Computed values

* trigonal Sc<sub>2</sub>Rh<sub>3</sub>In (P-3m1, no. 164): r2SCAN meta-GGA ρ(300 K) 18 uOhm cm
* monoclinic Sr<sub>2</sub>AgAl<sub>3</sub> (Cm, no. 8): r2SCAN meta-GGA ρ(300 K) 49 uOhm cm
* tetragonal Sr<sub>2</sub>Pd<sub>4</sub>Ga<sub>3</sub>Al (P-4m2, no. 115): r2SCAN meta-GGA ρ(300 K) 29 uOhm cm
* orthorhombic Mg<sub>2</sub>Si (magnesium silicide) (Pnma, no. 62): r2SCAN meta-GGA ρ(300 K) 59 uOhm cm
* tetragonal YNi<sub>2</sub>P<sub>2</sub> (I4/mmm, no. 139): r2SCAN meta-GGA ρ(300 K) 18 uOhm cm
* trigonal Zr<sub>6</sub>O (P-31m, no. 162): r2SCAN meta-GGA ρ(300 K) 54 uOhm cm
* orthorhombic MnNiSi (Pnma, no. 62): GGA-PBEsol ρ(300 K) 27 uOhm cm
* MgRhIr2 (Imm2): PBEsol + SOC ρ(300 K) 12 uOhm cm
* η-AuSn<sub>4</sub> (Ccce, no. 68): PBEsol + SOC ρ(300 K) 30 uOhm cm
* hexagonal ScFe<sub>6</sub>Sn<sub>6</sub> (P6/mmm, no. 191): GGA-PBEsol ρ(300 K) 140 uOhm cm
* hexagonal YAuSn (P6<sub>3</sub>mc, no. 186): r2SCAN meta-GGA ρ(300 K) 49 uOhm cm
* tetragonal TiIrPtZn (I-4m2, no. 119): r2SCAN meta-GGA ρ(300 K) 10 uOhm cm
* tetragonal LaIn<sub>2</sub>Ge (P4mm, no. 99): r2SCAN meta-GGA ρ(300 K) 30 uOhm cm
* Heusler LiNi<sub>2</sub>Sn: r2SCAN meta-GGA ρ(300 K) 9 uOhm cm
* hexagonal ScNi<sub>3</sub>Ga<sub>2</sub> (P6<sub>3</sub>/mmc, no. 194): r2SCAN meta-GGA ρ(300 K) 12 uOhm cm
* hexagonal Mn<sub>2</sub>Ge (P-62m, no. 189): GGA-PBEsol ρ(300 K) 38 uOhm cm